crystal & space group & case & functional & remark & result & experimental value \\
\hline
rhombohedral BaTiO3 & - & point defect Rh_{Ti} & DD-RSH-CAM & less sure for a partly filled d or f shell; a charge may not be stable & transition level above valence band (+1/0) 1.56 eV; transition level below conduction band (+1/0) 3.64 eV; transition level above valence band (0/-1) 1.78 eV; transition level below conduction band (0/-1) 3.41 eV & - \\
germanium adatom on a free-standing trigonal-prismatic (2H) MoTe2 monolayer & - & - & r2SCAN+rVV10 & such values missed their lab check & transition level above valence band (0/-1) 1.41 eV; transition level below conduction band (0/-1) -0.24 eV; transition level relative to the vacuum level (0/-1) -3.66 eV & - \\
monoclinic BiSbTe3 & P2/m & point defect Si_{i}, an ordered alloy & r2SCAN+rVV10 with HSE06 band edges + a hydrogenic model with r2SCAN's band mass & an unsure finite-size correction; a lower state may be missing; spin-orbit coupling matters here, and is left out; not converged with the cell's size; this method missed its lab check & transition level above valence band (+2/+1) 0.60 eV; transition level below conduction band (+2/+1) 0.00 eV; transition level above valence band (+1/0) 0.60 eV; transition level below conduction band (+1/0) 0.00 eV & - \\
Al on W's site beside a vacancy of S in free-standing monolayer 2H-WS2 & - & - & rev-vdW-DF2 & such values missed their lab check & transition level above valence band (-1/-2) 2.23 eV; transition level below conduction band (-1/-2) -0.36 eV; transition level relative to the vacuum level (-1/-2) -3.70 eV & - \\
corundum (Al2O3) & - & point defect Zr_{Al}, net spin 0 μB at charge +1 and 1 μB at charge 0 & DFT-HSE06 & - & transition level above valence band (+1/0) 6.14 eV; transition level below conduction band (+1/0) 1.97 eV & - \\
CuAu-ordered GaAlAs2 & - & point defect Fe_{Al}, an ordered alloy & DD-RSH-CAM & less sure for a partly filled d or f shell; this method missed its lab check & transition level above valence band (0/-1) 0.60 eV; transition level below conduction band (0/-1) 1.41 eV & - \\
Mo vacancy in free-standing monolayer 2H-MoS2 under 2% biaxial tensile strain & - & - & dielectric-dependent range-separated hybrid r2SCAN & a charge is only barely stable; such values missed their lab check & transition level above valence band (+1/0) 0.11 eV; transition level below conduction band (+1/0) 2.13 eV; transition level relative to the vacuum level (+1/0) -6.40 eV & - \\
MgAl2O4 spinel & Fd-3m & point defect Ru_{Al} & DFT-HSE06 & less sure for a partly filled d or f shell; the host's gap may be too narrow & transition level above valence band (+2/+1) 1.20 eV; transition level below conduction band (+2/+1) 5.98 eV; transition level above valence band (+1/0) 2.78 eV; transition level below conduction band (+1/0) 4.40 eV; transition level above valence band (0/-1) 4.42 eV; transition level below conduction band (0/-1) 2.76 eV & - \\
hexagonal GaN & - & Fe_{Ga}-V_{Ga} complex, net spin 5 μB at charge -1 and 6 μB at charge -2 & DFT-HSE06 & may be a broken-symmetry spin state; the spin is unsure & transition level above valence band (-1/-2) 1.81 eV; transition level below conduction band (-1/-2) 1.40 eV & - \\
alpha-quartz SiO2 & P3221 & P_{Si}-Sn_{Si} complex, net spin 1 μB at charge 0 and 0 μB at charge -1, in a metastable form at charge -1 & HISS & this method missed its lab check & transition level above valence band (0/-1) 6.06 eV; transition level below conduction band (0/-1) 2.91 eV & - \\
zinc-blende GaAs & F-43m & C on As's site next to a vacancy of As, net spin 1 μB at charge -1 and 0 μB at charge -2 & HISS & one charge is never the lowest (negative U); the pair isn't bound at some charges; this method missed its lab check & transition level above valence band (-1/-2) 1.45 eV; transition level below conduction band (-1/-2) 0.27 eV & - \\
4H-SiC & - & S_{C}-V_{C} complex, in its lowest form at each charge & DFT-r2SCAN & not checked against measurements & transition level above valence band (+2/+1) 1.14 eV; pressure coefficient of the transition level's height above the valence band (+2/+1) -3 meV/GPa; pressure coefficient of the transition level's depth below the conduction band (+2/+1) 6 meV/GPa & - \\
rutile MgF2 & - & substitutional vanadium on the Mg site & r2SCAN with HSE06 band edges & less sure for a partly filled d or f shell; the host's gap may be too narrow; this method missed its lab check & transition level above valence band (+1/0) 4.96 eV; transition level below conduction band (+1/0) 4.50 eV & - \\
cubic Y2O3 & Ia-3 & Al_{Y}-O_{i} complex, in its lowest form at each charge & DFT-r2SCAN & not checked against measurements & transition level above valence band (+2/0) 0.16 eV; pressure coefficient of the transition level's height above the valence band (+2/0) -11 meV/GPa; pressure coefficient of the transition level's depth below the conduction band (+2/0) 38 meV/GPa & - \\
B_i (intralayer) in free-standing monolayer 1T-SnS2 & - & - & DFT-HSE06 & depends on the cell's size; such values missed their lab check & transition level above valence band (+1/0) 2.03 eV; transition level below conduction band (+1/0) 0.49 eV; transition level relative to the vacuum level (+1/0) -5.41 eV; transition level above valence band (0/-1) 2.59 eV; transition level below conduction band (0/-1) -0.07 eV; transition level relative to the vacuum level (0/-1) -4.85 eV & - \\
C & Fd-3m & Se on C's site, net spin 1 μB at charge -1 and 0 μB at charge -2, in a metastable form at charge -1 & DFT-r2SCAN & this method missed its lab check & transition level above valence band (-1/-2) 4.34 eV; transition level below conduction band (-1/-2) 0.02 eV & - \\
monoclinic As2Se3 & - & point defect Ag_{As}, on the 4e site with 3 Se neighbours at a mean 2.42 Å & r2SCAN+rVV10 with HSE06 band edges & less sure for a partly filled d or f shell & transition level above valence band (+2/0) 0.51 eV; transition level below conduction band (+2/0) 1.48 eV & - \\
diamond cubic Si & - & point defect C_{i}, net spin 0 μB at charge 0 and 1 μB at charge -1 & DFT-r2SCAN & this method missed its lab check & transition level above valence band (0/-1) 0.71 eV; transition level below conduction band (0/-1) 0.06 eV & Si (Fd-3m): defect level above the valence band 1 eV (for C, acceptor (0/-), interstitial), defect level below the conduction band 0.1 eV (for C, interstitial C, acceptor) \\
HfZrO4 & Pc & W_{Hf}-Y_{Zr} complex, an ordered alloy, in its lowest form at each charge & DFT-HSE06 & not checked against measurements & transition level above valence band (+1/0) 3.19 eV; pressure coefficient of the transition level's height above the valence band (+1/0) -4 meV/GPa; pressure coefficient of the transition level's depth below the conduction band (+1/0) 15 meV/GPa & - \\
orthorhombic Sb2Se3 & - & point defect As_{Sb}, on the 4c site with 5 Se neighbours at a mean 2.84 Å & DD-RSH-CAM & a charge may not be stable & transition level above valence band (+2/0) 0.10 eV; transition level below conduction band (+2/0) 1.27 eV & - \\
interstitial Sn atom in hydrogenated amorphous silicon containing 10 at.% hydrogen & - & mean over cells' lowest sites & PBEsol on r2SCAN geometries & not checked against measurements; a learned potential made the glass; this method may prefer other sites; a charge between them is left out, as it didn't stay on the guest & transition level above valence band (+2/0) 0.23 eV & - \\
ScAl7N8 & Cm & Re on Al's site, an ordered alloy, on the 2a site with 4 N neighbours at a mean 1.91 Å & DFT-HSE06 & spin-orbit coupling matters here, and is left out; less sure for a partly filled d or f shell; a charge may not be stable; the carriers may be the host's own; the host's gap may be too narrow & transition level above valence band (+4/+3) 0.21 eV; transition level below conduction band (+4/+3) 5.13 eV & - \\
cubic AlAs & - & point defect Ti_{Al}, net spin 1 μB at charge 0 and 2 μB at charge -1 & DFT-HSE06 & - & transition level above valence band (0/-1) 1.68 eV; transition level below conduction band (0/-1) 0.40 eV & - \\
monoclinic HfO2 & P21/c & Sc on Hf's site next to W on Hf's site, in its lowest form at each charge & DFT-r2SCAN & not checked against measurements & transition level above valence band (0/-1) 3.04 eV; pressure coefficient of the transition level's height above the valence band (0/-1) 18 meV/GPa; pressure coefficient of the transition level's depth below the conduction band (0/-1) -12 meV/GPa & - \\
cubic InAl3P4 & P-43m & point defect Cu_{i}, an ordered alloy & HSE06 + a hydrogenic model with r2SCAN's band mass & a lower state may be missing; less sure for a partly filled d or f shell; the host's gap may be too narrow; this method missed its lab check & transition level above valence band (+1/0) 2.32 eV; transition level below conduction band (+1/0) 0.08 eV & - \\
Si on Ge's site in free-standing monolayer GeS (puckered) & - & - & rev-vdW-DF2 & its spin or shape changed in this method; such values missed their lab check & transition level above valence band (+2/+1) -0.28 eV; transition level below conduction band (+2/+1) 1.93 eV; transition level relative to the vacuum level (+2/+1) -5.44 eV & - \\
c-BN & - & point defect Bi_{B} & G0W0 from r2SCAN + r2SCAN relaxation energies & spin-orbit coupling matters here, and is left out; not converged with the cell's size; the host's gap may be too narrow; not checked against measurements & transition level above valence band (+1/0) 4.28 eV & - \\
cubic MgZn7Se8 & F-43m & point defect Sn_{Zn}, an ordered alloy, on the 4b site with 4 Se neighbours at a mean 2.47 Å & DD-RSH-CAM & - & transition level above valence band (+2/+1) 1.64 eV; transition level below conduction band (+2/+1) 1.56 eV; transition level above valence band (+1/0) 1.95 eV; transition level below conduction band (+1/0) 1.25 eV & - \\
monoclinic ZrO2 & P21/c & Cl on O's site next to Ge on Zr's site, in its lowest form at each charge & DFT-r2SCAN & not checked against measurements & transition level above valence band (+1/-1) 3.09 eV; pressure coefficient of the transition level's height above the valence band (+1/-1) 9 meV/GPa; pressure coefficient of the transition level's depth below the conduction band (+1/-1) -8 meV/GPa & - \\
tetragonal SrTiO3 & I4/mcm & Co on Ti's site, net spin 2 μB at charge +1 and 1 μB at charge 0 & DD-r2SCAN & the same atoms are lower as another defect; the spin is unsure; depends on the cell's size; the host itself traps this carrier about as well; may include a distortion of the host itself & transition level above valence band (+1/0) 0.60 eV; transition level below conduction band (+1/0) 3.15 eV & - \\
Si_Sn point defect in unsupported puckered 2D SnS & - & - & rev-vdW-DF2 & the same atoms are lower as another defect; an unsure charge correction; such values missed their lab check & transition level above valence band (0/-2) 2.01 eV; transition level below conduction band (0/-2) -0.51 eV; transition level relative to the vacuum level (0/-2) -2.78 eV & - \\
added silver atom in amorphous SiO2 with OH/Si = 1/6 & - & mean over cells' lowest sites & PBEsol on r2SCAN geometries & not checked against measurements; the glass is a bond-switching model & transition level above valence band (+1/-1) 3.80 eV & - \\